First-principles data

| compound | theory | remark | Allen–Feldman thermal conductivity κAF at T = 600 K [W/m·K] |
|---|---|---|---|
| amorphous Si86C14 at 2.503 g/cm³ | r2SCAN+rVV10 | a learned potential made the glass; this method failed its lab check; its conductivities tend to be low | 0.823 |